When a surface Ni atom (bonded to 6 Al and 4 Ni, and to O of the adsorbate; 0.2 Å below the adsorbate-free surface's top heavy atom) beside reacted Cr(CO)6 (split into C5CrO5 (on Al and Ni) and CO (on Ni)) on bare NiAl(110) (coverage 1.08 per nm²) is calculated with r2SCAN+rVV10 (remark: other products may be lower), the shortest Ni-Al bond distance is 2.37 Å, the max. Ni-Al bond distance is 2.62 Å, the Ni-Ni bond length (min) is 2.70 Å, the d_max(Ni–Ni) is 2.98 Å and the surface–adsorbate Ni–O bond length is 2.04 Å.